DFT results

Calculations on magnesium on the zinc site (5-fold site) in Zn8Cu3Ca3 (C2/m) (1 in 16) with DFT-PBEsol yield a ΔE_sub of 0.39 eV.
With rev-vdW-DF2, we obtain for niobium on the hafnium site (site 2 of 3) in Hf3S4Te2 (P3m1) (1 in 12) (remark: doubtful: it includes the strain energy of another functional's geometry) a ΔE_sub of 2.50 eV.
With DFT (r2SCAN), we obtain for mercury on the gold site in Ag3Au (I4/mmm) (1 in 8) (remark: doubtful) a ΔE_sub of 0.17 eV.
Calculations on lithium on the palladium site (site 3 of 3) in CuAu2Pd5 (Pbam) (1 in 20) with DFT-PBEsol yield a ΔE_sub of -1.02 eV.
With hybrid DFT (HSE06), we obtain for zinc on the silicon site (next to 2 Si and 6 Zr) in ZrSi2 (C2/c) (1 in 20) a ΔE_sub of 0.34 eV.
With DFT-PBEsol, we obtain for yttrium on the strontium site (site 3 of 3) in Sc4Sr3O9 (R3) (1 in 6) a ΔE_sub of 0.21 eV.
Calculations on Se substituting for O in Ti6O (P-31c) (1 in 6) with SOGGA (remark: doubtful: it includes the strain energy of another functional's geometry) yield a ΔE_sub of 5.29 eV.
With SevenNet-l3i5 (machine-learned potential), we obtain for K substituting for La in LaYIn6 (P4/mmm) (1 in 4) a ΔE_sub of 2.02 eV.
Calculations on nickel on the palladium site in Heusler InPd2Sc (1 in 16) with DFT (r2SCAN) yield a ΔE_sub of 0.98 eV.
Calculations on gallium on the indium site (6-fold site) in In4PdLa (P2_1/m) (1 in 16) with DFT-PBEsol yield a ΔE_sub of 0.21 eV.
With rMS-RPBEl, we obtain for mercury on the silver site in AgAuK2O4 (Pm) (1 in 4) (remark: doubtful: it includes the strain energy of another functional's geometry) a ΔE_sub of 0.46 eV.
Calculations on manganese on the ruthenium site in B2 RuSi (1 in 16) with DFT (r2SCAN) yield a ΔE_sub of 0.77 eV.
Calculations on Li substituting for Pt in PtTe (P63/mmc) (1 in 16) with DFT-PBEsol yield a ΔE_sub of -1.11 eV.
Calculations on Se substituting for P (site 1 of 2) in La5P4S (C2/m) (1 in 12) with rSCAN (remark: doubtful: it includes the strain energy of another functional's geometry) yield a ΔE_sub of -1.10 eV.
With r2SCAN+D3(BJ), we obtain for Cd substituting for Ag (next to 8 Ag and 4 Ga) in Ag6GaAl (P4/mmm) (1 in 24) a ΔE_sub of 0.03 eV.
With AM05, we obtain for bismuth on the gallium site in wurtzite GaAs (1 in 18) (remark: doubtful: it includes the strain energy of another functional's geometry) a ΔE_sub of 2.02 eV.
Calculations on Ta substituting for Zr (7-fold site) in Zr3CoSi3 (C2/m) (1 in 18) with hybrid DFT (HSE06) yield a ΔE_sub of 1.10 eV.
Calculations on nickel on the platinum site in Pd3PtSr2 (R-3m) (1 in 4) with DFT (r2SCAN) yield a ΔE_sub of 1.58 eV.
Calculations on manganese on the iridium site in L10 IrNb (1 in 16) with DFT-PBEsol yield a ΔE_sub of 1.51 eV.
With DFT-PBEsol, we obtain for carbon on the sulfur site in rock-salt ScS (1 in 16) a ΔE_sub of 2.10 eV.
Calculations on copper on the nickel site (next to 1 Ge, 3 Ni, 6 Ru and 4 Si) in Ni5Ru2Ge2Si2 (P3m1) (1 in 15) with DFT (r2SCAN) (remark: doubtful) yield a ΔE_sub of 0.65 eV.
Calculations on iron on the hafnium site in 1T-HfTe2 (1 in 9) with mBEEF (remark: doubtful: it includes the strain energy of another functional's geometry) yield a ΔE_sub of 3.17 eV.
With DFT-PBEsol, we obtain for arsenic on the iridium site in IrKCs2Br6 (Fm-3m) (1 in 4) a ΔE_sub of -0.96 eV.
With mBEEF, we obtain for carbon on the nitrogen site in pyrite-type GeN2 (1 in 16) (remark: doubtful: it includes the strain energy of another functional's geometry) a ΔE_sub of 1.37 eV.